DFT results

Compound, Functional, Result
"Ca hopping along O-Si⁴⁺-O in amorphous SiO2, model A (around 98: Si-O-Si 142° and 140°) at +2.0% strain", HSE06, formation energy referenced to the atom in crystalline Si -0.06 eV
"Si²⁺–NH–Si⁴⁺ jump of P at a rough SiO2/Si(001) interface with NH on the O site (across 6, 132° Si–O–Si bond angle)", HSE06, formation energy referenced to the atom in crystalline Si 1.91 eV; E_final − E_initial for the jump 0.550 eV; activation energy for migration 1.68 eV
"interfacial O-Si⁴⁺-O hop of Ge in Si(110)/SiO2 (model D, site 8, θ(Si-O-Si) = 127°, 136°)", "HSE06 (VASP, on a learned potential's structure, mesh: 2)", formation energy referenced to the atom in crystalline Si 4.42 eV
"Sb hopping along O-Si⁴⁺-O in amorphous SiO2, model A (around 53: Si-O-Si 132° and 145°)", HSE06, formation energy referenced to the atom in crystalline Si 1.93 eV; E_final − E_initial for the jump 0.840 eV; activation energy for migration 1.27 eV
"elementary silicon diffusion step across the O–Sn–O unit, with Si(IV) replaced by Sn, at the SiO2-on-Si(110) boundary (structural model B, around site 9, 130° and 122° Si–O–Si bridges)", HSE06, formation energy referenced to the atom in crystalline Si 2.67 eV; E_final − E_initial for the jump -2.32 eV
"silicon diffusion step along Si³⁺–O–Si⁴⁺ at a -3.0% strained SiO2/Si(110) interface (model D, crossing no. 7, Si–O–Si bond angle of 127°)", "r2SCAN (VASP, relaxed, force limit: 0.015)", formation energy referenced to the atom in crystalline Si 4.66 eV
"sulfur diffusion via Si⁰–Si²⁺–Ge, with Ge on the O site, in SiO2/Si(001) interface model B (entry 45: d(Si–Si) = 2.33 Å, ∠Si–O–Si = 149°) at strain ε = +0.4%", PET-MAD (a learned potential), formation energy referenced to the atom in crystalline Si -0.92 eV
"sodium migration step along an O-Si⁴⁺-O unit with 116° and 148° Si-O-Si bridges in the amorphous SiO2 network (structure D, around site 18)", "r2SCAN (VASP, relaxed, force limit: 0.015)", formation energy referenced to the atom in crystalline Si -2.07 eV
"O hop via Si(0)-Si(1+)-O (Si(001)/SiO2 interface, model A, entry no. 16, r(Si-Si) = 2.34 Å, θ(Si-O-Si) = 139°)", "r2SCAN (CP2K, relaxed, arrangements: 3)", formation energy referenced to the atom in crystalline Si -0.36 eV
boron diffusion via O-Si⁴⁺-O around site 126 (Si-O-Si bond angles of 162° and 131°) in amorphous SiO2 in the presence of an O vacancy, HSE06, formation energy referenced to the atom in crystalline Si 2.16 eV; E_final − E_initial for the jump -1.17 eV; activation energy for migration 2.40 eV
"P migration along Si²⁺–O–Si³⁺ at the Si(110)/SiO2 interface (model A, across site 30, Si–O–Si angle 151°)", PET-MAD (a learned potential), formation energy referenced to the atom in crystalline Si 4.13 eV
"Ga hopping along Si³⁺-O-Si⁴⁺ at a Si(001)/SiO2 interface, model B (across 17: Si-O-Si 145°)", HSE06, formation energy referenced to the atom in crystalline Si 2.22 eV